Computed values

crystal, symmetry, method, remark, result
Ca4AsSe2Cl, I4/mmm, LDA, -, heat of formation -1.99 eV/atom
ordered BaTe0.2Se0.8, Immm, SCAN+rVV10, doubtful, electron effective mass m* 0.42 m_0